Simulation summary

cubic Y2O3 (Ia-3), Al on Y's site next to a vacancy of O, charge -2, on the Y site with 6 O at 2.25 to 2.33 Å, atom: Y with 5 O at 2.24 to 2.44 Å, 2.2 Å from the defect | DFT-r2SCAN (remark: the vacancy's electrons may be shared out unevenly) | Bader charge of Y (ground state) 1.93 e | change in the Bader charge of Y (from the perfect crystal) -0.27 e